Computed values

Crystal & Symmetry & System & experiment & Method & Remark & Result \\
\hline
MoRh2Zn & I4/mmm & - & - & DFT (r2SCAN) & - & resistivity times mean free path, ρλ (in the basal plane) 14.09 10⁻¹⁶ Ω m²; resistivity times mean free path, ρλ (along c) 12.60 10⁻¹⁶ Ω m² \\
rhombohedral In$_3$Al$_4$Sb$_7$ & No. 160 & - & - & DFT (r2SCAN) & - & mean electron effective mass 0.07 electron masses \\
hexagonal Hf$_2$S & No. 194 & -1.2% biaxial strain in the (10-10) plane & - & DFT (r2SCAN) & - & energy relative to the unstrained cell 4.332 meV/atom; mean in-plane stress, positive in tension -3.196 GPa \\
Ba2Ag & I4/mmm & - & - & rev-vdW-DF2 & - & lowest optical phonon at the zone centre (negative if imaginary) 52.54 cm⁻¹ \\
tetragonal SrCdSn$_2$P$_4$ & No. 82 & - & - & DFT (r2SCAN) & - & volume 28.0 Å³ per atom \\
orthorhombic SrMn$_2$NAs & No. 63 & on the lattice of CaMn2NAs & - & hybrid DFT (HSE06) & doubtful: it relaxed to a cell whose proportions differ from the given one's by over 8% & largest spin moment on one atom 3.745 μB \\
monoclinic CaSnCl$_4$ & No. 12 & - & - & rVV10 & - & formation energy -1.91 eV per atom \\
AlF$_{6}$RbSn & P1 & - & - & hybrid DFT (HSE06) & - & calculated band gap 5.82 eV \\
monoclinic YHSe$_2$ & No. 11 & - & - & DFT (LDA) & - & hole mass (harmonic mean over directions) 0.464 m_e \\
Be3ZnAt8 & C2 & - & - & optB86b-vdW & - & hole mass (harmonic mean over directions) 0.620 m_e \\
trigonal CsLiAg$_2$Te$_2$ & No. 164 & - & - & DFT-PBEsol & - & hole mass (harmonic mean over directions) 0.204 m_e \\
trigonal Ga$_3$SbN$_3$As & No. 156 & - & - & r2SCAN+SOC & - & volume 15.9 Å³ per atom \\
CaV2Ga4 & I4/mmm & - & - & hybrid DFT (HSE06) & - & density of states within about 0.2 eV of the Fermi level 0.298 states/eV per atom; shear modulus (Hill average) 77.86 GPa; Young's modulus (Hill average) 189.4 GPa; elastic constant C11 191.3 GPa; elastic constant C12 87.27 GPa; elastic constant C13 48.39 GPa \\
1T-NbSe2 & P-3m1 & - & NbSe2 (2H, P63/mmc): band gap 0 eV (a metal, no gap) & MN12-SX & - & calculated band gap 0.00 eV \\
NbW2C2N & Amm2 & - & - & PET-OMAD-S (machine-learned potential) & - & lowest optical phonon at the zone centre (negative if imaginary) 191.8 cm⁻¹ \\
trigonal TaNb$_4$VC$_3$ & No. 156 & - & - & DFT-PBEsol & doubtful: the k-mesh, or the interpolation on it, may be too coarse & density of states within about 0.2 eV of the Fermi level 0.433 states/eV per atom \\